Computed values

Q: What does PBE give for Ti5SnN6 [C2/m]?
A: The V/N is 10.2 Å³/atom.

Q: What does HSE06@PBE give for Rb2Au2I3Cl3 [Fmm2]?
A: The computed bandgap energy is 0.93 eV.

Task: estimate the PBEsol result for Pt3N [P6_322].
Answer: computed bandgap energy 0.00 eV

Q: What does PBEsol give for KYZr2O6 [P4/mmm]?
A: The volumetric mass density is 4.969 g/cm3, the ⟨dNN⟩ is 2.196 Å, the a-axis length is 4.059 Å, the lattice parameter c is 8.243 Å and the ⟨dNN⟩ (Zr site, 6-fold coordination) is 2.060 Å.

Task: estimate the HSE06 result for W3MoSe4Te4 [Pmm2].
Answer: computed Eg (direct) 1.268 eV

Task: estimate the SevenNet-l3i5 (machine-learned potential) result for Ru3Co3Al2 [P-6m2].
Answer: min. optical phonon freq. at Γ (imag. as negative) 41.80 1/cm

Q: What does PBE give for Tb6Ni2Ga [Immm]?
A: The enthalpy of formation is -0.35 eV/atom.

Task: estimate the PBE result for SnCoPF [P4/mmm].
Answer: V/N 17.7 Å³/atom